Simulation summary

formula	space group	functional	result
Tl₃HSe₂O₈	C2/m	r2SCAN	electron m* at 8° relative to [101] 0.84 m_e; electron mass parallel to the b-axis 1.4 m_e; electron m* at 7° relative to [10−1] 3.1 m_e
LaY₇O₁₂	I2₁2₁2₁	r2SCAN	electron effective mass along [100] 0.60 m_e; electron m* (∥ c) 0.63 m_e; electron mass parallel to the b-axis 0.63 m_e
LaTiO2N	P1	r2SCAN	CB effective mass m_e* at 15° from the a* direction 0.65 m_e; effective electron mass along a direction 15° from [010] 0.73 m_e
K₂Ta₂O₃F₆	Pnma	r2SCAN	electron mass parallel to the b-axis 0.85 m_e